crystal  system  theory  remark  result
an O vacancy with 2 N in place of 2 O beside it near the interface of amorphous Al2O3 on amorphous In3GaZn2O8  0.4 Å into the amorphous In3GaZn2O8 from interface 1  TASK  one site in one model; a metastable level in HSE06; the glass itself may hold the carrier; an unsure charge correction; the same calculation in HSE06 missed its lab check  (+4/+3) charge transition level above the a-In$_3$GaZn$_2$O$_8$ VBM 1.69 eV
Sn on In's site with added H near the interface of amorphous HfO2 on amorphous In3GaZn2O8  1.5 Å into the amorphous In3GaZn2O8 from interface 1  TASK  one site in one model; one charge is only metastable; the same calculation in HSE06 missed its lab check  (+2/+1) charge transition level above the a-In$_3$GaZn$_2$O$_8$ VBM 2.31 eV